Crystal	Symmetry	Method	Volume per atom [Å^3/atom]
Co2GeSi	P4/mmm	PBE	11.7